formula; space group; case; method; remark; result; experimental value
La3Ga4Cl; #140; aluminum at the gallium position, 1 of 16 replaced; HSE; -; density of states within about 0.4 eV of the Fermi level 0.280 states/eV per atom; -
Pb2CdSe2Te; P-3m1; neutral H interstitial, 24-atom cell, from the pure elements; HSE; doubtful: it includes the strain energy of another functional's geometry; formation energy 1.65 eV; -
ScInTe2; R3m; -; r²SCAN; -; "lattice constant a 4.201 Å; lattice constant c 24.50 Å; density 5.520 g/cm³; mean distance to the nearest neighbour 3.064 Å; mean distance from Te to its 3 nearest neighbours 2.952 Å"; -
CaYPd5Ge2; #123; neutral hydrogen at an interstitial site, supercell size: 36 atoms; GGA-PBEsol; -; density of states within about 0.4 eV of the Fermi level 0.444 states/eV per atom; -
wolframite-type magnesium molybdate; -; gallium at the molybdenum position, 1 of 4 replaced; r²SCAN; -; "net spin moment of the cell 3 μB; largest spin moment on one atom 0.791 μB"; -
CaNi4Ga6; P-6m2; -; HISS; -; volume 14.5 Å³ per atom; -
LaRuSi2; #11; palladium at the ruthenium position, 1 of 8 replaced; r2SCAN+SOC; -; density of states within about 0.4 eV of the Fermi level 0.375 states/eV per atom; -
Mn4Pt2CuAg; #21; -; GGA-PBEsol; not the ground state; formation energy 0.07 eV per atom; -
K2MnHgCl6; #2; -; r2SCAN+rVV10; not the ground state; net magnetic moment 0.50 μB per atom; -
InAl5Se5S; #8; -; mBJ; doubtful; mean electron effective mass 0.52 electron masses; -
VFeGa; -; thin (110)-oriented layer, thickness ≈ 10 Å, Al substituted for the outermost Ga; GGA-PBEsol; -; "mean distance to the nearest neighbour 2.351 Å; height between the outermost atoms 8.529 Å; distance from a replaced site to the nearest atom of the rest of the film 2.544 Å"; -
MgO (magnesium monoxide); #186; (11-20) surface, t_film = 8.1 Å; revTPSS; doubtful: it includes the strain energy of another functional's geometry; surface energy 1.43 J/m²; MgO (Fm-3m): mean surface energy = 1 J/m² (298 K, in vacuum)
ScPtAgZn(1 1 0) slab; #216; t_film = 9.0 Å; DFT-LDA; doubtful; density of states within about 0.2 eV of the Fermi level 0.486 states/eV per atom; -
FeCoSi(0 1 0) slab; #62; t_film = 5.6 Å; HISS; doubtful: it includes the strain energy of another functional's geometry; surface energy 1.02 J/m²; -
double perovskite Sr2AlTaO6; Fm-3m; Hg substituting for Al, 1 in 4; BEEF-vdW; -; calculated gap between filled and empty levels 0.000 eV; -
LaHfAu2Ga2; #38; neutral gallium vacancy, supercell size: 24 atoms; r²SCAN; doubtful: the average over energy may be far from the value at the Fermi level itself, and can even change the other way; density of states within about 0.4 eV of the Fermi level 0.599 states/eV per atom; -